Calculated properties

DFT (PBE) run on wurtzite GeSi(11-20) surface [P6₃mc], 11.9 Å thick hydrogen-passivated film finished: calculated smallest valence-to-conduction band gap at the same k-point = 1.427 eV
GLLB-SC run on hexagonal WS₂ (tungsten sulfide) [P6₃/mmc], two-dimensional structure, 2 monolayers finished: calculated smallest valence-to-conduction band gap at the same k-point = 2.410 eV [lab value: bulk WS2 (P63/mmc): smallest direct gap 1.98 eV (300 K, A exciton transition energy, exciton binding not added)]
HSE06@PBE run on thortveitite-type In₂O₇Si₂(110) surface, 5.2 Å thick finished: calculated smallest valence-to-conduction band gap at the same k-point = 3.766 eV
PBE+D3(BJ) run on trigonal Te(0001) surface [P3₁21], 11.9 Å thick (remark: doubtful: the gap is so narrow that the bands may be crossed or inverted) finished: calculated smallest valence-to-conduction band gap at the same k-point = 0.507 eV [lab value: bulk Te (P3121): band gap 0.33 eV (298 K)]
HSE06@PBE run on chalcopyrite GeP₂Zn(110) surface, 3.9 Å thick finished: calculated smallest valence-to-conduction band gap at the same k-point = 2.067 eV [lab value: bulk GeP2Zn (chalcopyrite, I-42d): smallest direct gap 2.37 eV (298 K)]
PBE0@PBE run on BiInSe3 [P21/m], sheet, 1 layer finished: calculated smallest valence-to-conduction band gap at the same k-point = 1.692 eV
HSE06@PBE run on BiSbTe3 [R3m], sheet, 2 layers finished: calculated smallest valence-to-conduction band gap at the same k-point = 0.723 eV
HSE06@PBE run on wurtzite OZn(10-10) surface, 11.2 Å thick finished: calculated smallest valence-to-conduction band gap at the same k-point = 2.565 eV [lab value: bulk OZn (wurtzite, P63mc): band gap 3.35 eV (300 K, direct)]
HSE06@PBE run on monoclinic MoSe₂Te₂W [Cm], two-dimensional structure, number of layers: 1 finished: calculated smallest valence-to-conduction band gap at the same k-point = 1.811 eV
HSE06@PBE run on monoclinic CNa₄O₆Zr(100) surface [C2], 9.3 Å thick finished: calculated smallest valence-to-conduction band gap at the same k-point = 4.524 eV
DFT-LDA run on rhombohedral As₄In₅N(11-20) surface [R3m], 8.5 Å thick finished: calculated smallest valence-to-conduction band gap at the same k-point = 0.559 eV
HSEsol run on hexagonal AsBr₂Pb₂Rb [P-6m2] finished: calculated smallest valence-to-conduction band gap at the same k-point = 0.442 eV